DFT results

Compound & System & Functional & Remark & Result \\
\hline
bixbyite (Ia-3) Y$_2$O$_3$ with a hydroxylated (111) face carrying bridging OH at an areal density of 3.1 nm⁻² & Cl atom (in Cl3Hf; bonded to Hf, and to Y of the surface) of the adsorbed product of the step O-H* + HfCl4 → O-HfCl3* + HCl, adsorbed at an areal density of 0.52/nm² & r2SCAN+rVV10 & the product may have lower forms & d(Cl–Hf) 2.55 Å; d(Cl–Y_surf) 2.96 Å; height above the topmost non-hydrogen atom of the adsorbate-free surface 1.0 Å \\
amorphous InGaZnO4 of low density (5.24 g/cm³) & Zn atom (neighbours O at 1.96, 1.99, 2.03 and 2.05 Å; nearest metal In at 3.16 Å; 2.34 Å from the defect) at an O vacancy (charge +2; the missing O was bonded to 2 In and 2 Zn; nearest metals Zn at 2.3 Å, In at 2.5 Å, Zn at 3.1 Å, Ga at 3.3 Å and In at 3.3 Å) & r2SCAN & not checked against measurements; a learned potential made the glass; without the cell's charged background, about 0.2 eV higher per unit of positive charge; with the core hole its sign may differ & initial-state Zn 1s core-level shift (CLS) from the mean Zn binding energy in the defect-free film 0.66 eV; Zn 1s binding energy shift in the initial-state approximation, relative to the same atom without the defect 0.62 eV \\